Computed values

Sc3Zr4Pd4 (No. 139); r²SCAN; theoretical energy band gap 0.00 eV
ordered Mg0.25Hg0.75Te (No. 121); r²SCAN+rVV10; theoretical energy band gap 0.41 eV
Pd16SiBi7 (No. 139); r²SCAN; theoretical energy band gap 0.00 eV
silver iodide (No. 139); HSE06+D3; theoretical energy band gap 1.34 eV; vs experimental value: AgI (cubic): band gap 2.8 eV
TmAuS2 (No. 62); r²SCAN (remark: 4f levels left out); theoretical energy band gap 2.39 eV
Ca6Ga2As2Se5 (No. 166); DD-r²SCANH with spin-orbit coupling; theoretical energy band gap 1.36 eV
ordered SrSe0.5S0.5 (No. 166); evGW0; theoretical energy band gap 4.34 eV
K4Mg3ZnP4 (No. 111); HSE06; theoretical energy band gap 2.17 eV
Ba4Pt2HfTiO12 (No. 166); HSE06; theoretical energy band gap 2.96 eV
cadmium hydroxyfluoride (No. 164); HSE06; theoretical energy band gap 3.94 eV
V3Re4N5 (No. 187); r²SCAN; theoretical energy band gap 0.00 eV
Ba2LuHO3 (P4/nmm); HSE06; theoretical energy band gap 4.65 eV
TaSe2 (Pmma); r²SCAN+D4; theoretical energy band gap 0.00 eV; vs experimental value: TaSe2 (2H, P63/mmc): band gap 0 eV (a metal, no gap)
Sr3Al2Mo3O6N6 (No. 206); HSE06; theoretical energy band gap 3.29 eV
K3Co2TaN4 (No. 2); HSE06; theoretical energy band gap 1.96 eV
GeSi11C12 (No. 6); HSE06+D3; theoretical energy band gap 3.07 eV
RbLaGeSeS3 (No. 4); HSE06; theoretical energy band gap 3.37 eV
InTi2(PO4)3 (No. 167); HSE06; theoretical energy band gap 3.00 eV
Sc2AlN (C2/c); HSE06; theoretical energy band gap 0.00 eV
WBS4 (No. 1); HSE06+D3; theoretical energy band gap 2.50 eV
boron carbide (No. 8); r²SCAN; theoretical energy band gap 3.22 eV; vs experimental value: B4C (R-3m): band gap 2.09 eV (boron carbide, exact stoichiometry not stated; later revised value)
Cu4TiS4 (I-42m); HSE06; theoretical energy band gap 2.50 eV
ordered Sc2Te0.5S2.5 (No. 5); DD-RSH-CAM with spin-orbit coupling; theoretical energy band gap 2.09 eV
aluminum arsenate (No. 2); DD-RSH-CAM with spin-orbit coupling; theoretical energy band gap 7.95 eV